Simulation summary

Calculations on the gas-phase dissociative electron attachment e⁻ + SnMe2F → SnMe2 + F⁻ with B2GP-PLYP-D3(BJ)//ωB97X-D3(BJ) (remark: not checked against measurements) yield a 0 K thermochemical limit for the reaction of 0.62 eV.